First-principles data

According to TM, Ag4Fe2Sn2Se7S in #6 (remark: not the ground state; doubtful: it includes the strain energy of another functional's geometry) has an energy of mixing from Ag2FeSnSe4 and Ag2FeSnS4 in the Pmn21 structure of -0.599 meV/atom.